DFT results

Q: What does harmonic transition-state theory on r2SCAN+rVV10//rev-vdW-DF2 give for the reaction CH3C(CH3)CHC(CH3)CH3* → Hdmpd* + H* on Ru(10-11) (Hdmpd: 2,4-dimethyl-1,3-pentadiene) (remark: the same calculation in rev-vdW-DF2 missed its lab check on barriers)?
A: The log10 of the forward rate constant in s⁻¹ (200 °C) is 11.6, the log10 of the forward rate constant in s⁻¹ (300 °C) is 12.0, the log10 of the forward rate constant in s⁻¹ (400 °C) is 12.2 and the log10 of the backward rate constant in s⁻¹ (300 °C, per site at unit coverages) is 4.2.

Task: estimate the harmonic transition-state theory on rev-vdW-DF2 result for the reaction MoO(EtCp)* → MoO* + (EtCp)* on Mo(110) (remark: this method missed its lab check on barriers; the saddle has no imaginary mode on a rigid slab).
Answer: log10 of the forward rate constant in s⁻¹ (200 °C) 3.8, log10 of the forward rate constant in s⁻¹ (300 °C) 5.3, log10 of the forward rate constant in s⁻¹ (400 °C) 6.3 and log10 of the backward rate constant in s⁻¹ (300 °C, per site at unit coverages) 8.9